Task: estimate the r2SCAN meta-GGA result for an extra S atom in amorphous WN (in one cell, at the most stable site, with nearby atoms W 2.33, W 2.39, W 2.46, W 2.68 Å away) (remark: a most stable site has a host atom moved to another place, and a lower one may have been missed; a learned potential made the glass).
Answer: lowest of the three local vibrational mode (LVM) frequencies of S in the frozen host 278 cm⁻¹, vibrational wavenumber of S in the frozen host (intermediate of three modes) 356 cm⁻¹ and highest of the three S vibrational frequencies with host atoms fixed 394 cm⁻¹

Task: estimate the rev-vdW-DF2 result for atomic S on the Si-terminated hexagonal MoSi2(10-11) surface (1.4 × 10¹⁴ S atoms/cm², lowest-energy position).
Answer: smallest of the three sulfur vibration frequencies in the rigid-lattice approximation 199 cm⁻¹, S local vibrational mode (LVM) frequency, middle of three, host frozen 245 cm⁻¹ and highest of the three vibrational frequencies of S (host atoms fixed) 311 cm⁻¹